Calculated properties

* β-Si₃N₄(0001) with respective NH₂ and NH surface densities of 6.0 and 6.0 nm⁻², reaction N-SiH2Me* + NH3 → N-SiHMe(NH2)* + H2 (co-reactant's ligand exchange; following N-H* + SiH3Me → N-SiH2Me* + H2; the grafted Si is bonded to one NH of the surface), computational cell spanning 1.50 nm^2: r2SCAN+rVV10 zero-point vibrational energy (ZPVE) correction to the barrier from the adsorbed state -0.01 eV, zero-point correction to E_TS − E(separated reactants) 0.07 eV, ΔE_ZPE for reactant adsorption before reaction 0.08 eV, vibrational zero-point energy of the separated products relative to the separated reactants -0.16 eV
* amorphous Ga-Zn oxide (Ga:Zn = 5:1), hydroxyl's H at interstitial H (charge +1): r2SCAN (remark: such values missed their lab check, which had only other elements; a learned potential made the glass; some sites include a lasting rearrangement of the glass) site-averaged ²H NMR quadrupolar coupling magnitude C_Q (4 sites whose oxygen is bonded to 1 gallium and 1 zinc neighbours) 0.229 MHz
* hydroxylated (101) face of α-cristobalite SiO₂ with 4.9 OH nm⁻² present as single silanols, band of the Si-O stretch of O bonded to Hf and Si (mixed with the rock of CH3 bonded to C; one mode per cell) at the reacting site after the step O-HfCl3* + iPrOH → O-HfCl2(OiPr)* + HCl (earlier: HfCl4 binds at O-H and loses Cl as HCl), slab model with a cell area of 1.6 nm²: PBEsol (remark: another conformer than in r2SCAN+rVV10; the product may have lower forms) mean bond length ⟨r⟩ of the stretching bonds 1.619 angstrom
* amorphous multicomponent oxide with In, Ga and Zn cations in a mole ratio of 1:4:1, O atom (bonded to 2 In, 1 Ga and 1 Zn; 3.54 Å from the defect) at an O vacancy (charge +2; the missing O was bonded to 3 Ga; nearest metals Ga at 2.4 Å, Ga at 2.7 Å, Ga at 2.9 Å, Ga at 3.3 Å and Ga at 3.5 Å): r2SCAN (remark: such values missed their lab check; a learned potential made the glass; the sign means little, as η is near 1) ¹⁷O quadrupolar coupling constant C_Q -2.11 MHz, EFG asymmetry parameter η 0.90
* non-crystalline Ga₂O₃, O atom (neighbours Ga at 1.83 Å (which has 4 O), Ga at 1.89 Å (4 O), Ga at 1.94 Å (5 O)), non-defective cell, melt-quench realization 6, spectrum broadened by 1 eV, photon energies calibrated using the experimental ZnO peak: r2SCAN with a full core hole (remark: such values missed their lab check; a learned potential made the glass) oxygen K-edge XAS onset (0.25 Mb cross-section threshold) 533.05 eV, O K-edge XAS intensity-weighted average energy (IWAE, 528–548 eV) 538.80 eV, 1st peak energy in O K-XANES (of 2 peaks) 535.3 eV, O K-edge absorption peak energy (2nd of 2 peaks) 539.3 eV
* reaction Al(N(CH3)2)(dmap)* → Al(N(CH3)2)* + dmap* on Al-terminated Ni2Al3(10-11), dmap: 1-dimethylamino-2-propoxide: harmonic transition-state theory on r2SCAN+rVV10//rev-vdW-DF2 (remark: the same calculation in rev-vdW-DF2 missed its lab check on barriers) log10(k_1/s⁻¹), forward step, T = 200 °C -8.3, log10(k_1/s⁻¹), forward step, T = 300 °C -4.7, log10(k_1/s⁻¹), forward step, T = 400 °C -2.1, log10 of the site-normalized backward rate constant in s⁻¹ at unit coverages, 300 °C -3.3
* hexagonal GeO₂, Zn-on-Ge substitution: HSE06 (remark: this charge state isn't settled) d_NN(Zn–O) at q = +3 1.85 angstrom, Zn off-site displacement, q = +3 2.26 angstrom
* V_O in amorphous In-Mg-O (In:Mg = 5:1 at. ratio), averaged across sites: r2SCAN (remark: a learned potential made the glass; not checked against measurements; the RPA puts such levels lower in energy; leaves out sites that trap nothing, so probably too deep for the whole film; some of its traps are shallow in r2SCAN, and may ionise in a larger cell) trap depth E_c − E_t (2+/0) -0.69 eV, (+2/0) charge transition level below the conduction band minimum, after any downhill hop in each charge state -0.88 eV, +2/0 transition level below the conduction band, with both charges kept at one site -0.42 eV